According to r2SCAN+rVV10, the band of the O-H stretch of OH bonded to Si (one mode per cell) at the reacting site after the step O-SiMe3* + AlCl3 → O-AlCl2* + SiMe3Cl (earlier: SiMe3(NMe2) binds at O-H and loses NMe2 as HNMe2) on α-cristobalite SiO2(101) with 4.9 single silanols per nm² (1.6 nm² cell) (remark: not checked against measurements; the product may have lower forms) has an absolute IR intensity A per cell (E-field perpendicular to the surface) of 9.2 km/mol.